Simulation summary

| Crystal | Symmetry | System | Functional | Remark | Result |
|---|---|---|---|---|---|
| In2Ga6Se7S | P3m1 | (0001)-plane biaxial strain: +0.5% | rVV10 | - | energy difference ΔE with respect to the unstrained lattice 0.372 meV per atom; average of the two in-plane principal stresses (tension taken as positive) 0.443 GPa |
| TiSi4TaC6 | P3m1 | +2.4% biaxial strain in the (10-10) plane | r²SCAN | - | energy difference ΔE with respect to the unstrained lattice 18.32 meV per atom; average of the two in-plane principal stresses (tension taken as positive) 10.36 GPa |
| In2GaAlSb3As | P1 | (001)-plane biaxial strain: -1% | LDA | - | energy difference ΔE with respect to the unstrained lattice 1.507 meV per atom; average of the two in-plane principal stresses (tension taken as positive) -0.838 GPa |
| magnesium yttrium nitride MgY3N | Pm-3m | (001)-plane biaxial strain: +3%, cell clamped out of plane | GGA-PBEsol | - | energy difference ΔE with respect to the unstrained lattice 20.78 meV per atom; average of the two in-plane principal stresses (tension taken as positive) 4.551 GPa |
| potassium cadmium tin sulfide K2CdSnS4 | I-42m | (110)-plane biaxial strain: +1.5% | r²SCAN | - | energy difference ΔE with respect to the unstrained lattice 2.305 meV per atom; average of the two in-plane principal stresses (tension taken as positive) 0.940 GPa |
| KCuCl2 | R-3m | +2% biaxial strain in the (0001) plane, other dimensions held | SevenNet-l3i5 (machine-learned potential) | - | energy difference ΔE with respect to the unstrained lattice 1.384 meV per atom; average of the two in-plane principal stresses (tension taken as positive) 0.273 GPa |
| Ir2SnPb3 | Pn-3m | +4.5% shear strain between [001] and [110] | r²SCAN | doubtful | energy difference ΔE with respect to the unstrained lattice 1.752 meV per atom |
| GaBP2 | P3m1 | uniaxial [1-100] strain of +1% | MS-PBEl | doubtful: the cell may not be fully relaxed | energy difference ΔE with respect to the unstrained lattice 0.679 meV per atom; uniaxial stress σ (positive in tension) 1.636 GPa |
| HfS2 | R-3m | +1% uniaxial strain along [0001] | vdW-DF-C09 | - | energy difference ΔE with respect to the unstrained lattice 0.278 meV per atom; uniaxial stress σ (positive in tension) 0.386 GPa |
| MgV2O6 | C2/m | +1.6% biaxial strain in the (001) plane | GGA-PBEsol | doubtful: this method may have relaxed the cell to another structure than the given one | energy difference ΔE with respect to the unstrained lattice 1.048 meV per atom; average of the two in-plane principal stresses (tension taken as positive) 0.851 GPa |
| potassium sodium thallium iodide KNaTl2I4 | P2/m | uniaxial [100] strain of -3% | GGA-PBEsol | - | energy difference ΔE with respect to the unstrained lattice 1.261 meV per atom; uniaxial stress σ (positive in tension) -0.329 GPa |
| strontium oxide SrO2 | Cmcm | (001)-plane biaxial strain: -1% | r²SCAN+D3(BJ) | - | energy difference ΔE with respect to the unstrained lattice 1.622 meV per atom; average of the two in-plane principal stresses (tension taken as positive) -1.563 GPa |
| ScAlN2 | P-4m2 | +1% biaxial strain in the (001) plane | r²SCAN | - | energy difference ΔE with respect to the unstrained lattice 1.345 meV per atom; average of the two in-plane principal stresses (tension taken as positive) 1.812 GPa |
| beta-Ge3N4 | P63/m | +2.4% shear strain between [1-100] and [11-20] | MACE-MPA-0 (machine-learned potential) | - | energy difference ΔE with respect to the unstrained lattice 1.088 meV per atom; shear stress component 1.209 GPa |
| ordered PbSe0.8Te0.2 | R-3m | (0001)-plane biaxial strain: +2%, cell clamped out of plane | GFN1-xTB (tight binding) | - | energy difference ΔE with respect to the unstrained lattice 13.46 meV per atom; average of the two in-plane principal stresses (tension taken as positive) 3.864 GPa |
| barium nickel fluoride BaNiF6 | R-3m | under uniaxial strain of +2% in the [1-100] direction, other dimensions fixed | vdW-DF3-opt2 | - | energy difference ΔE with respect to the unstrained lattice 1.471 meV per atom; uniaxial stress σ (positive in tension) 1.655 GPa |
| ordered Sn0.3Si0.7 | I-4m2 | uniaxial [110] strain of -1.5% | SevenNet-l3i5 (machine-learned potential) | - | energy difference ΔE with respect to the unstrained lattice 1.166 meV per atom; uniaxial stress σ (positive in tension) -1.000 GPa |
| MgPb5SSe5 | P2/m | (001)-plane biaxial strain: +1.5% | PET-OMat-S (machine-learned potential) | - | energy difference ΔE with respect to the unstrained lattice 2.547 meV per atom; average of the two in-plane principal stresses (tension taken as positive) 0.945 GPa |
| MgCdS2 | R3m | +1% uniaxial strain along [0001], other dimensions held | WC | - | energy difference ΔE with respect to the unstrained lattice 0.680 meV per atom; uniaxial stress σ (positive in tension) 0.895 GPa |
| Cd2Zn3S2Se3 | R3m | (11-20)-plane biaxial strain: +2%, cell clamped out of plane | GGA-PBEsol | - | energy difference ΔE with respect to the unstrained lattice 8.140 meV per atom; average of the two in-plane principal stresses (tension taken as positive) 2.689 GPa |
| cinnabar CdTe | P3_121 | (10-10)-plane biaxial strain: +1.2% | PET-MAD-S 1.6 (machine-learned potential) | - | energy difference ΔE with respect to the unstrained lattice 1.964 meV per atom; average of the two in-plane principal stresses (tension taken as positive) 0.819 GPa |
| tetragonal BaPbO3 | - | (100)-plane biaxial strain: +2%, cell clamped out of plane | GGA-PBEsol | - | energy difference ΔE with respect to the unstrained lattice 9.813 meV per atom; average of the two in-plane principal stresses (tension taken as positive) 4.768 GPa |
| W2GaC | R3m | +2.4% biaxial strain in the (0001) plane | GGA-PBEsol | doubtful | energy difference ΔE with respect to the unstrained lattice 9.713 meV per atom |
| L12 NbRu3 | - | under uniaxial strain of +2% in the [001] direction, other dimensions fixed | PET-OMAD-S (machine-learned potential) | - | energy difference ΔE with respect to the unstrained lattice 6.322 meV per atom; uniaxial stress σ (positive in tension) 7.004 GPa |